Simulation summary

compound  system  functional  remark  result
2H-MoSe2:Ge (P63/mmc, [Ge] = 6.7×10²⁰ cm⁻³, 2.08% of Se sites)  bulk layered structure, periodically repeated neutral impurities, r2SCAN+rVV10 lattice of the pure host, spin-orbit coupling not included  LAK on r2SCAN+rVV10 geometries  not checked against measurements; the valence band edge is ill-defined  change in energy with doping of the lowest level arising from valence band edge splitting -0.080 eV; spectral weight in the lowest-energy level arising from valence band edge splitting 80 %; energy shift upon doping of the second-lowest component of the split valence band maximum 0.570 eV; spectral weight carried by the second-lowest component of the split valence band maximum 18 %
Sb-substituted diamond (Fd-3m, Sb/(Sb+C) = 3.12%, Sb content 5.5×10²¹ cm⁻³)  periodic dopants in charge state q = 0, undoped lattice parameters from r2SCAN, w/o SOC  LAK on r2SCAN geometries  not checked against measurements  change in energy with doping of the lowest level arising from valence band edge splitting -1.997 eV; spectral weight in the lowest-energy level arising from valence band edge splitting 12 %; energy shift upon doping of the second-lowest component of the split valence band maximum 0.307 eV; spectral weight carried by the second-lowest component of the split valence band maximum 80 %
Sn-doped MgZnO2 (Pmc2₁), 6.25% Sn_Mg, 1.3×10²¹ cm⁻³  atomically ordered alloy, neutral dopants on a regular lattice, r2SCAN cell of the dopant-free crystal, SOC off  HSE06 on r2SCAN geometries  not checked against measurements  change in energy with doping of the lowest level arising from valence band edge splitting -0.113 eV; spectral weight in the lowest-energy level arising from valence band edge splitting 50 %; energy shift upon doping of the second-lowest component of the split valence band maximum 0.109 eV; spectral weight carried by the second-lowest component of the split valence band maximum 39 %
GaAs (space group F-43m) doped with 6.9×10²⁰ cm⁻³ Cl occupying 3.12% of the As sublattice  non-SOC calculation, ordered array of charge-neutral dopants, local symmetry C2v, undoped lattice constants from r2SCAN  r2SCAN  not checked against measurements  change in energy with doping of the lowest level arising from valence band edge splitting -0.117 eV; spectral weight in the lowest-energy level arising from valence band edge splitting 58 %; energy shift upon doping of the second-lowest component of the split valence band maximum 0.043 eV; spectral weight carried by the second-lowest component of the split valence band maximum 29 %
2H-MoSe2 (P63/mmc) with Sn on 4.17% of the Mo sites (6.7×10²⁰ cm⁻³)  bulk layered crystal, periodic array of neutral dopants, at the undoped r2SCAN+rVV10 lattice, no spin-orbit coupling  r2SCAN on r2SCAN+rVV10 geometries  not checked against measurements  energy shift on doping of the lowest component of the split valence band maximum in the minority-spin channel -0.278 eV; spectral weight of the lowest-lying minority-spin level derived from the valence-band edge 22 %; doping-induced shift of the second-lowest level of the split valence band edge (minority spin) -0.047 eV; share of the valence-band-edge spectral weight in its second-lowest split component (minority spin) 65 %
AlAs (F-43m) with a substitutional silicon concentration of 1.4×10²¹ cm⁻³ (6.25% of the arsenic sublattice)  periodic dopants in charge state q = 0, undoped lattice parameters from r2SCAN, w/o SOC  TASK on r2SCAN geometries  not checked against measurements  change in energy with doping of the lowest level arising from valence band edge splitting -0.506 eV; spectral weight in the lowest-energy level arising from valence band edge splitting 15 %; energy shift upon doping of the second-lowest component of the split valence band maximum 0.282 eV; spectral weight carried by the second-lowest component of the split valence band maximum 84 %
MgZnO2 (Pmc21) with Ga on 12.5% of the Zn sites (2.6×10²¹ cm⁻³)  ordered alloy, periodic array of neutral dopants, at the undoped r2SCAN lattice, no spin-orbit coupling  TASK on r2SCAN geometries  not checked against measurements  change in energy with doping of the lowest level arising from valence band edge splitting -0.499 eV; spectral weight in the lowest-energy level arising from valence band edge splitting 8 %; energy shift upon doping of the second-lowest component of the split valence band maximum -0.068 eV; spectral weight carried by the second-lowest component of the split valence band maximum 79 %
cubic SrTiO3 (Pm-3m) with La on 3.7% of the Sr sites (6.2×10²⁰ cm⁻³)  periodic array of neutral dopants, at the undoped r2SCAN lattice, no spin-orbit coupling  TASK on r2SCAN geometries  not checked against measurements; forms that distort the whole host were lower  change in energy with doping of the lowest level arising from valence band edge splitting -0.091 eV; spectral weight in the lowest-energy level arising from valence band edge splitting 11 %; energy shift upon doping of the second-lowest component of the split valence band maximum -0.030 eV; spectral weight carried by the second-lowest component of the split valence band maximum 88 %
InP (F-43m) with Sb on 6.25% of the P sites (1.2×10²¹ cm⁻³)  periodic array of neutral dopants, at the undoped r2SCAN+rVV10 lattice, no spin-orbit coupling  LAK on r2SCAN geometries  not checked against measurements  change in energy with doping of the lowest level arising from valence band edge splitting -0.705 eV; spectral weight in the lowest-energy level arising from valence band edge splitting 8 %; energy shift upon doping of the second-lowest component of the split valence band maximum 0.139 eV; spectral weight carried by the second-lowest component of the split valence band maximum 91 %
GaP (F-43m) with Ge on 1.56% of the P sites (3.9×10²⁰ cm⁻³)  periodic array of neutral dopants, at the undoped r2SCAN lattice, no spin-orbit coupling  r2SCAN  not checked against measurements  change in energy with doping of the lowest level arising from valence band edge splitting -0.308 eV; spectral weight in the lowest-energy level arising from valence band edge splitting 21 %; energy shift upon doping of the second-lowest component of the split valence band maximum 0.145 eV; spectral weight carried by the second-lowest component of the split valence band maximum 78 %
c-Ge (Fd-3m) at a substitutional O doping level of 6.8×10²⁰ cm⁻³ (atomic fraction 1.56%)  periodic array of neutral dopants, at the undoped r2SCAN lattice, site symmetry mm2, no spin-orbit coupling, conduction band edge taken at L  LAK on r2SCAN geometries  not checked against measurements; another form is close in energy, and other methods may prefer it  change in energy with doping of the lowest level arising from valence band edge splitting -0.267 eV; spectral weight in the lowest-energy level arising from valence band edge splitting 16 %; energy shift upon doping of the second-lowest component of the split valence band maximum -0.156 eV; spectral weight carried by the second-lowest component of the split valence band maximum 29 %; energy shift with doping of the third-lowest level split from the valence band edge -0.018 eV; share of spectral weight in the third-lowest sublevel of the split VBM 28 %
InAs (space group F-43m) doped with 2.8×10²⁰ cm⁻³ Sn occupying 1.56% of the As sublattice  regular array of uncharged dopant atoms, r2SCAN+rVV10-optimized cell of the undoped host, spin-orbit effects omitted  TASK on r2SCAN geometries  not checked against measurements; its carriers are neither clearly free nor bound; the valence band edge is ill-defined  change in energy with doping of the lowest level arising from valence band edge splitting -0.226 eV; spectral weight in the lowest-energy level arising from valence band edge splitting 31 %; energy shift upon doping of the second-lowest component of the split valence band maximum 0.171 eV; spectral weight carried by the second-lowest component of the split valence band maximum 68 %
SiGe (space group F-43m) doped with 7.3×10²⁰ cm⁻³ Mg occupying 3.12% of the Si sublattice  atomically ordered alloy, neutral dopants on a regular lattice, r2SCAN cell of the dopant-free crystal, SOC off  LAK on r2SCAN geometries  not checked against measurements; its carriers are neither clearly free nor bound; the valence band edge is ill-defined  energy shift on doping of the lowest component of the split valence band maximum in the minority-spin channel -0.446 eV; spectral weight of the lowest-lying minority-spin level derived from the valence-band edge 34 %; doping-induced shift of the second-lowest level of the split valence band edge (minority spin) 0.400 eV; share of the valence-band-edge spectral weight in its second-lowest split component (minority spin) 64 %
AlAs (space group F-43m) doped with 6.8×10²⁰ cm⁻³ Cd occupying 3.12% of the Al sublattice  periodic dopants in charge state q = 0, undoped lattice parameters from r2SCAN, w/o SOC  r2SCAN  not checked against measurements  change in energy with doping of the lowest level arising from valence band edge splitting -0.409 eV; spectral weight in the lowest-energy level arising from valence band edge splitting 16 %; energy shift upon doping of the second-lowest component of the split valence band maximum 0.142 eV; spectral weight carried by the second-lowest component of the split valence band maximum 82 %
2H-MoSe2:C (P63/mmc, [C] = 6.7×10²⁰ cm⁻³, 2.08% of Se sites)  bulk layered structure, periodically repeated neutral impurities, r2SCAN+rVV10 lattice of the pure host, spin-orbit coupling not included  LAK on r2SCAN+rVV10 geometries  not checked against measurements  change in energy with doping of the lowest level arising from valence band edge splitting -0.136 eV; spectral weight in the lowest-energy level arising from valence band edge splitting 80 %; energy shift upon doping of the second-lowest component of the split valence band maximum 0.637 eV; spectral weight carried by the second-lowest component of the split valence band maximum 14 %
3C-SiC:Mg (F-43m, 1.56% of Si sites, [Mg] = 7.6×10²⁰ cm⁻³)  periodic dopants in charge state q = 0, undoped lattice parameters from r2SCAN, w/o SOC  LAK on r2SCAN geometries  not checked against measurements; the valence band edge is ill-defined  shift of the lowest majority-spin VBM-derived level upon doping -0.224 eV; majority-spin VB edge spectral weight in the lowest split component 27 %; shift of the second-lowest majority-spin VBM-derived level upon doping 0.085 eV; VBM spectral weight in the second lowest of its split levels (majority spin) 71 %
In2O3 (Ia-3) with H on 1.04% of the O sites (4.8×10²⁰ cm⁻³)  periodic array of neutral dopants, at the undoped r2SCAN lattice, no spin-orbit coupling  LAK on r2SCAN geometries  not checked against measurements  change in energy with doping of the lowest level arising from valence band edge splitting -0.141 eV; spectral weight in the lowest-energy level arising from valence band edge splitting 8 %; energy shift upon doping of the second-lowest component of the split valence band maximum -0.002 eV; spectral weight carried by the second-lowest component of the split valence band maximum 90 %
SiGe (F-43m) with a substitutional cadmium concentration of 1.5×10²¹ cm⁻³ (6.25% of the silicon sublattice)  atomically ordered alloy, neutral dopants on a regular lattice, r2SCAN cell of the dopant-free crystal, SOC off  LAK on r2SCAN geometries  not checked against measurements; its carriers are neither clearly free nor bound; the valence band edge is ill-defined  change in energy with doping of the lowest level arising from valence band edge splitting -0.695 eV; spectral weight in the lowest-energy level arising from valence band edge splitting 29 %; energy shift upon doping of the second-lowest component of the split valence band maximum 0.576 eV; spectral weight carried by the second-lowest component of the split valence band maximum 67 %
Sb-substituted GaN (P63mc, N-site dopant fraction 6.25%, dopant concentration 2.7×10²¹ cm⁻³)  periodic dopants in charge state q = 0, undoped lattice parameters from r2SCAN, w/o SOC  TASK on r2SCAN geometries  not checked against measurements; the valence band edge is ill-defined  change in energy with doping of the lowest level arising from valence band edge splitting -0.205 eV; spectral weight in the lowest-energy level arising from valence band edge splitting 64 %; energy shift upon doping of the second-lowest component of the split valence band maximum 2.253 eV; spectral weight carried by the second-lowest component of the split valence band maximum 18 %
Pb-substituted ZnO (P63mc, Zn-site dopant fraction 6.25%, dopant concentration 2.6×10²¹ cm⁻³)  periodic dopants in charge state q = 0, undoped lattice parameters from r2SCAN, w/o SOC  TASK on r2SCAN geometries  not checked against measurements  change in energy with doping of the lowest level arising from valence band edge splitting -0.507 eV; spectral weight in the lowest-energy level arising from valence band edge splitting 8 %; energy shift upon doping of the second-lowest component of the split valence band maximum 0.085 eV; spectral weight carried by the second-lowest component of the split valence band maximum 77 %
V-doped Si3Ge (P-4m2, 2.08% of Si sites substituted, 7.5×10²⁰ cm⁻³)  ordered alloy host, neutral dopants in a periodic supercell, site with 2 Si and 2 Ge neighbors, lattice fixed at undoped r2SCAN values, C2v site, without spin-orbit coupling  HSE06 on r2SCAN geometries  not checked against measurements; another form is close in energy, and other methods may prefer it  shift of the lowest majority-spin VBM-derived level upon doping -0.246 eV; majority-spin VB edge spectral weight in the lowest split component 79 %; shift of the second-lowest majority-spin VBM-derived level upon doping 1.283 eV; VBM spectral weight in the second lowest of its split levels (majority spin) 8 %; majority-spin doping shift of the third-lowest VBM split level 1.443 eV; majority-spin spectral weight of the third-lowest split valence-band-edge level 8 %
2H-WS2:Ti (P63/mmc, [Ti] = 7.7×10²⁰ cm⁻³, 4.17% of W sites)  bulk layered structure, periodically repeated neutral impurities, r2SCAN+rVV10 lattice of the pure host, spin-orbit coupling not included  r2SCAN on r2SCAN+rVV10 geometries  not checked against measurements; its carriers just fill a band of the ordered array, and might be free in a random alloy  change in energy with doping of the lowest level arising from valence band edge splitting -0.739 eV; spectral weight in the lowest-energy level arising from valence band edge splitting 9 %; energy shift upon doping of the second-lowest component of the split valence band maximum 0.158 eV; spectral weight carried by the second-lowest component of the split valence band maximum 89 %
2H-WSe2:Zr (P63/mmc, [Zr] = 6.7×10²⁰ cm⁻³, 4.17% of W sites)  bulk layered structure, periodically repeated neutral impurities, r2SCAN+rVV10 lattice of the pure host, spin-orbit coupling not included  HSE06 on r2SCAN+rVV10 geometries  not checked against measurements; its carriers are neither clearly free nor bound; the valence band edge is ill-defined  change in energy with doping of the lowest level arising from valence band edge splitting -0.547 eV; spectral weight in the lowest-energy level arising from valence band edge splitting 17 %; energy shift upon doping of the second-lowest component of the split valence band maximum 0.228 eV; spectral weight carried by the second-lowest component of the split valence band maximum 81 %
Ge-doped MgZnO2 (Pmc2₁), 12.5% Ge_Mg, 2.6×10²¹ cm⁻³  atomically ordered alloy, neutral dopants on a regular lattice, r2SCAN cell of the dopant-free crystal, SOC off  TASK on r2SCAN geometries  not checked against measurements; the host is distorted throughout the cell; the valence band edge is ill-defined  change in energy with doping of the lowest level arising from valence band edge splitting -0.267 eV; spectral weight in the lowest-energy level arising from valence band edge splitting 49 %; energy shift upon doping of the second-lowest component of the split valence band maximum 0.234 eV; spectral weight carried by the second-lowest component of the split valence band maximum 31 %
MgZnO2 (Pmc21) with H on 6.25% of the O sites (2.6×10²¹ cm⁻³)  ordered alloy, periodic array of neutral dopants, site beside 2 Mg and 2 Zn, at the undoped r2SCAN lattice, site symmetry m, no spin-orbit coupling  LAK on r2SCAN geometries  not checked against measurements; another form is close in energy, and other methods may prefer it  change in energy with doping of the lowest level arising from valence band edge splitting -0.520 eV; spectral weight in the lowest-energy level arising from valence band edge splitting 9 %; energy shift upon doping of the second-lowest component of the split valence band maximum -0.094 eV; spectral weight carried by the second-lowest component of the split valence band maximum 71 %; energy shift with doping of the third-lowest level split from the valence band edge 5.081 eV; share of spectral weight in the third-lowest sublevel of the split VBM 7 %